DFT results

T-phase (P42/nmc) HfO2 (112) film with 4 layers of metal ions and vacuum on both sides, indexed on a 3.6 × 3.6 × 5.2 Å cell, bare by r2SCAN+rVV10 (remark: not checked against measurements; the film left that phase as it relaxed, and what it became depends on the search; the k-mesh can miss a band edge) => average ionization potential of the two surfaces 5.67 eV, EA (average of both surfaces) 1.70 eV, theoretical E_g (counting any surface states) 3.96 eV